Simulation summary

DFT (r2SCAN) gives tetragonal Pd<sub>7</sub>Al (#139) (under biaxial strain of +1.6% in the (001) plane, other dimensions fixed) an average DOS within approximately ±0.2 eV of the Fermi level of 1.094 states/eV per atom and a direction-averaged in-plane stress σ<sub>ip</sub> (positive for tension) of 5.592 GPa.
hybrid DFT (HSE06) gives CaMg2Ir (Cmcm) (+1% biaxial strain in the (001) plane) a theoretical energy band gap of 0.00 eV.